DFT results

compound	space group	case	method	remark	theoretical widest DOS gap near the Fermi level EF [eV]	theoretical energy gap between occupied and unoccupied states [eV]
Pb₂Sn₃HgS₆ (lead tin mercury sulfide)	P1, No. 1	neutral mercury-on-lead antisite defect (site 2 of 2), 36-atom cell	SCAN0	doubtful	1.458	1.458